Formula & Space group & Case & Method & Remark & Result \\
\hline
vapor-phase conversion of SiF4 and CH3 into SiF3 and CH3F by an abstraction mechanism & - & - & r2SCAN-D4//ωB97X-D3(BJ) & - & ΔH_rxn at 298 K 223.0 kJ mol⁻¹ \\
substrate-free ZrO2 film 6 cation layers thick, cut parallel to the (001) plane of the monoclinic P21/c crystal & - & surface oxygen replaced by chlorine (2 Cl per O), 1 O exchanged per side per 27 Å² & one-shot HSE06 on r2SCAN+rVV10 orbitals and geometries & not checked against measurements; the k-mesh can miss a band edge & two-surface average ionization energy (IE) 9.03 eV; depth of the conduction band minimum below the vacuum level, averaged over both faces 3.91 eV; calculated band gap (counting any surface states) 5.13 eV \\
amorphous phase of InGaZnO4 (270 K/ps quench) & - & O atom (bonded to 1 In and 2 Ga; 2.74 Å from the defect) at an O vacancy holding two H (charge 0; as two H on metals; the missing O was bonded to 2 In, 1 Ga and 1 Zn; nearest metals Ga at 1.8 Å, In at 2.2 Å, In at 2.3 Å, Zn at 2.3 Å and In at 3.6 Å) & HSE06 on r2SCAN geometries & such values missed their lab check; a learned potential made the glass & NQCC C_Q for ¹⁷O 4.73 MHz \\
In3AlAs4 & P-43m & sodium interstitial (Na(i)), ordered alloy & DD-RSH-CAM + a hydrogenic model with r2SCAN's band mass & a lower state may be missing; spin-orbit coupling matters here, and is left out; this method missed its lab check & (+/0) level relative to the valence band maximum 1.15 eV; donor ionization energy (+/0) 0.00 eV \\
gas-phase reaction GeMe3(NMe2) → GeMe3 + NMe2 & - & - & a collision-limit estimate on ωB97M(2)//PBE0-D3(BJ) & not checked against measurements & log10 of an upper bound on the high-pressure rate constant in s⁻¹ at 200 °C -16.3; log10 of an upper bound on the high-pressure rate constant in s⁻¹ at 300 °C -10.1; log10 of an upper bound on the high-pressure rate constant in s⁻¹ at 400 °C -5.7 \\
O-substituted wurtzite AlN (anion-site fraction 6.25%) with compensating cation vacancies (cation-site fraction 2.08%) & - & (0001) film at +2% biaxial strain, Al47N45O3 cell, single domain & LDA & not checked against measurements & e33 piezoelectric coefficient 2.06 C m⁻²; e31 piezoelectric coefficient -0.65 C m⁻²; e15 piezoelectric coefficient -0.24 C m⁻²; e31,f -1.43 C m⁻² \\
the gas-phase dissociative ionization e⁻ + In(OH2) → In⁺ + H2O + 2 e⁻ & - & - & r2SCAN-D4//ωB97X-D3(BJ) & not checked against measurements & 0 K thermochemical threshold energy 6.07 eV \\
SiO2 on the polar faces of 4H-SiC (model 4) & - & C atom (bonded to 4 Si at 1.83 to 1.91 Å; 2.7 Å from the defect's centre; 1.4 Å into the 4H-SiC from the interface at the Si face (0001) of 4H-SiC) at a C dangling bond (backed by three Si, a C adatom on the hollow site) (charge -1; 0.4 Å into the amorphous SiO2 from the interface at the Si face (0001) of 4H-SiC) in a stack & r2SCAN ΔSCF on HSE06 geometries & atoms' shifts narrowly missed their lab check; one small model of the interface & C 1s chemical shift relative to the same atom in the absence of the defect -0.71 eV \\
polar orthorhombic (Pca21) ZrO2 with Al on 18.8% of the cation sites and compensating vacancies on 4.69% of the O sites & - & stress-free, one quasi-random Zr26Al6O61 cell & r²SCAN & not checked against measurements; the polar phase is strongly distorted & unit-cell dimension a 5.231 angstrom; lattice parameter b 5.018 angstrom; c-axis length 5.064 angstrom \\
CuAu-I ordered InGaAs2 & P-4m2 & substitutional niobium impurity at the gallium site (NbGa), total magnetic moment 1 μB for q = +1 and 2 μB for q = 0 & DD-r2SCAN + one-dimensional multiphonon theory with HSE06 coupling & other routes probably dominate; depends on where the coupling is taken; such values missed their lab check badly, and real capture can be far faster & hole capture cross section by direct multiphonon emission at room temperature for the defect in charge state 0 3.4e-20 cm² \\
Si0.5Ge0.5(100)-(2×1), with one Cl on each dimer atom & - & etch step (*Si)GeCl3 + HCl(g) → *SiH + GeCl4(g) (HCl breaking the last Ge-Si back bond; once the site has reacted with 2 Cl2), at a site where one Ge atom starts bonded to Cl at 2.17, Cl at 2.17, Cl at 2.17, Si at 2.52 Å, 1.22 nm² cell & r2SCAN+rVV10 & includes the strain of a crowded layer; one random arrangement of the alloy; the saddle covers only a later part of the step & Ge-Cl separation at the saddle point (bond formed in the reaction) 2.84 angstrom; Si-H separation at the saddle point (bond formed in the reaction) 2.32 angstrom; Cl-H separation at the saddle point (bond broken in the reaction) 1.36 angstrom; Ge-Si separation at the saddle point (bond broken in the reaction) 6.47 angstrom; minimum possible magnitude of the TS imaginary frequency 44 cm^-1 \\
a-SiO2 surface model carrying 1.4 free OH per square nanometre & - & one impact of a neutral 25 eV Ar atom, incident along the normal, aimed at a point 0.1 Å from the highest Si atom, on a line that passes 1.28 Å from O at the top and 1.96 Å from H 0.1 Å above the top, slab at 0 K, at the moment of the greatest force on the projectile & r2SCAN molecular dynamics & one trajectory, not a mean; a learned potential made the glass & force on the bombarding species 33.9 eV/Å; distance between the projectile and the nearest Si atom 1.59 angstrom; vertical distance of the projectile below the host's top atom (negative above it) -0.49 angstrom; kinetic energy carried by the projectile 5.20 eV \\
NbOI2-structured monolayer NbOCl2 & - & uniform polarization reversal at fixed lattice & r²SCAN & not checked against measurements & switching barrier 30.43 meV per 8-atom cell \\
bixbyite scandium sesquioxide & - & nitrogen–vacancy defect pair (NO–VO), defect charge of +1 & r²SCAN & such values missed their lab check & initial-state O 1s core-level shift ΔE_B with respect to the perfect crystal for the atom at 3.0 Å from the defect centre 0.47 eV; initial-state O 1s core-level shift ΔE_B with respect to the perfect crystal for the atom at 3.1 Å from the defect centre 0.51 eV; O 1s binding energy shift from the defect-free crystal in the initial-state approximation, for one atom 3.4 Å from the defect centre (lower value of 2 site types at this distance) 0.10 eV; initial-state ΔE_B(O 1s) w.r.t. perfect crystal (one atom at r = 3.4 Å from defect center, higher-valued of 2 site types at this r) 0.34 eV; initial-state O 1s core-level shift ΔE_B with respect to the perfect crystal for the atom at 3.7 Å from the defect centre 0.54 eV; initial-state O 1s core-level shift ΔE_B with respect to the perfect crystal for the atom at 3.8 Å from the defect centre 0.44 eV \\
platinum & Fm-3m & shear plane (110), shear direction [001], remaining stresses zero & r²SCAN & a lower, probably false magnetic state was set aside; past the first instability in r2SCAN & min. phonon freq. (7% shear strain, small-supercell q-points, excl. Γ acoustic modes, imaginary if < 0) 1.57 THz; min. phonon freq. (12.2% shear strain, small-supercell q-points, excl. Γ acoustic modes, imaginary if < 0) 1.07 THz \\
the reaction CCCHCHCC* → CHCHCC* + C2* on Mo(111) & - & - & optB88-vdW//rev-vdW-DF2 & not checked against measurements & energy change of the surface reaction, each species adsorbed on its own 0.00 eV \\